polar orthorhombic (Pca21) ZrO2 with Ce on 6.25% of the cation sites, -1% biaxially strained (001) film, disorder represented by a single Zr30Ce2O64 SQS, concerted polarization flip, polar and spacer layers exchanging roles / r2SCAN+rVV10 (remark: this method missed its lab check; real films switch at far lower fields) / intrinsic coercive field for forward switching, from the steepest slope of the energy path: 8.8 MV/cm / Ec,int from the path's maximum slope, backward direction: 8.8 MV/cm
Ca/Ti co-substituted wurtzite AlN with cation-site fractions of 8.33% Ca and 8.33% Ti, zero stress, single Al40Ca4Ti4N48 SQS, homogeneous polarization switching via the nonpolar h-BN-like phase / GGA-PBEsol (remark: the same calculation in r2SCAN+rVV10 missed its lab check; real films switch at far lower fields) / intrinsic coercive field for forward switching, from the steepest slope of the energy path: 20.1 MV/cm / Ec,int from the path's maximum slope, backward direction: 19.1 MV/cm
Pca2_1 Hf0.5Zr0.5O2:(La,Y) with 3.12% La and 3.12% Y on the cation sublattice and 1.56% charge-compensating V_O on the O sublattice, at zero stress, one Hf15Zr15LaYO63 SQS realization, spatially uniform switching, roles of polar and spacer layers exchanged / r2SCAN+rVV10 (remark: this method missed its lab check; another path to the same state is lower; real films switch at far lower fields) / intrinsic coercive field for forward switching, from the steepest slope of the energy path: 16.4 MV/cm / Ec,int from the path's maximum slope, backward direction: 14.2 MV/cm
polar orthorhombic (Pca21) HfO2 with Ce on 12.5% of the cation sites, stress-free, single Hf28Ce4O64 special quasirandom structure, collective polarization reversal through the nonpolar tetragonal intermediate / DFT-LDA (remark: the same calculation in r2SCAN+rVV10 missed its lab check; real films switch at far lower fields) / intrinsic coercive field for forward switching, from the steepest slope of the energy path: 13.1 MV/cm / Ec,int from the path's maximum slope, backward direction: 12.5 MV/cm
Mg/Si co-substituted wurtzite GaN with cation-site fractions of 16.7% Mg and 16.7% Si, zero stress, single Ga32Mg8Si8N48 SQS, homogeneous polarization switching via the nonpolar h-BN-like phase / r2SCAN+rVV10 (remark: this method missed its lab check; real films switch at far lower fields) / intrinsic coercive field for forward switching, from the steepest slope of the energy path: 42.4 MV/cm / Ec,int from the path's maximum slope, backward direction: 43.7 MV/cm
polar o-Hf0.5Zr0.5O2 with 6.25% of the cations replaced by Ga and 1.56% of the O sites left vacant as compensation, (111) thin film, in-plane biaxial strain -1%, one Hf15Zr15Ga2O63 quasirandom supercell, homogeneous ferroelectric switching with the path passing through the tetragonal polymorph / DFT-LDA (remark: the same calculation in r2SCAN+rVV10 missed its lab check; the tetragonal structure is distorted; real films switch at far lower fields) / intrinsic coercive field for forward switching, from the steepest slope of the energy path: 12.2 MV/cm / Ec,int from the path's maximum slope, backward direction: 6.4 MV/cm
Pca2_1 Hf0.5Zr0.5O2:(La,Sc) with 3.12% La and 3.12% Sc on the cation sublattice and 1.56% charge-compensating V_O on the O sublattice, at zero stress, one Hf15Zr15LaScO63 SQS realization, spatially uniform switching, roles of polar and spacer layers exchanged / r2SCAN meta-GGA (remark: the same calculation in r2SCAN+rVV10 missed its lab check; another path to the same state is lower; real films switch at far lower fields) / intrinsic coercive field for forward switching, from the steepest slope of the energy path: 13.3 MV/cm / Ec,int from the path's maximum slope, backward direction: 11.5 MV/cm
polar orthorhombic (Pca21) ZrO2 with Al on 12.5% of the cation sites and Nb on 12.5% of the cation sites, stress-free, one quasi-random Zr24Al4Nb4O64 cell, uniform polarization reversal with the polar and spacer layers swapping roles / r2SCAN+rVV10 (remark: this method missed its lab check; real films switch at far lower fields) / intrinsic coercive field for forward switching, from the steepest slope of the energy path: 5.8 MV/cm / Ec,int from the path's maximum slope, backward direction: 5.2 MV/cm
Al- and Ta-codoped o-HfO2 (Pca2₁), Al at 3.12% and Ta at 3.12% of the cation sublattice, zero stress, single Hf30AlTaO64 SQS, homogeneous polarization switching via Pbcm, O ions crossing the cation planes / r2SCAN meta-GGA (remark: the same calculation in r2SCAN+rVV10 missed its lab check; real films switch at far lower fields) / intrinsic coercive field for forward switching, from the steepest slope of the energy path: 16.9 MV/cm / Ec,int from the path's maximum slope, backward direction: 16.6 MV/cm
wurtzite GaN with Gd on 16.7% of the cation sites, (0001) film at +3% biaxial strain, one quasi-random Ga40Gd8N48 cell, uniform polarization reversal through the layered hexagonal structure / r2SCAN+rVV10 (remark: this method missed its lab check; real films switch at far lower fields) / intrinsic coercive field for forward switching, from the steepest slope of the energy path: 29.0 MV/cm / Ec,int from the path's maximum slope, backward direction: 29.1 MV/cm
Y- and Mo-codoped o-ZrO2 (Pca2₁), Y at 12.5% and Mo at 6.25% of the cation sublattice, stress-free, single Zr26Y4Mo2O64 special quasirandom structure, collective polarization reversal through the nonpolar tetragonal intermediate / r2SCAN meta-GGA (remark: the same calculation in r2SCAN+rVV10 missed its lab check; probably an upper bound; real films switch at far lower fields) / intrinsic coercive field for forward switching, from the steepest slope of the energy path: 7.8 MV/cm / Ec,int from the path's maximum slope, backward direction: 9.6 MV/cm
wurtzite Al0.67Sc0.33N alloyed with La at 16.7% of the cation sites, (0001)-oriented film at -1% epitaxial strain, biaxial, one Al24Sc16La8N48 special quasirandom structure, uniform switching through the hexagonal layered (h-BN-type) phase / GGA-PBEsol (remark: the same calculation in r2SCAN+rVV10 missed its lab check; real films switch at far lower fields) / intrinsic coercive field for forward switching, from the steepest slope of the energy path: 26.8 MV/cm / Ec,int from the path's maximum slope, backward direction: 26.3 MV/cm